C (Fd-3m), substitutional Co, charge 0, spin 1/2, about C2v symmetry, nucleus: C with 4 C at 1.52 to 1.55 Å, 3.91 Å from the atom with the most spin, mean of 2 alike / r²SCAN on HSE06 geometries (remark: in a test radical the isotropic part was over 25% off the all-electron value) / A_iso(¹³C): 27.7 MHz / dipolar ¹³C hyperfine coupling constant T (A∥ = a_iso + 2T): 3.17 MHz
3C-SiC (F-43m), Fe on Si's site, 3C polytype, charge -1, spin 5/2, about Td symmetry, nucleus: C with 3 Si at 1.85 Å and 1 Fe at 2.00 Å, 2.0 Å from the atom with the most spin, mean of 4 alike / PBEsol on HSE06 geometries / A_iso(¹³C): 0.32 MHz / dipolar ¹³C hyperfine coupling constant T (A∥ = a_iso + 2T): 2.79 MHz / integrated spin magnetization in the atom's Voronoi volume: 0.178 electrons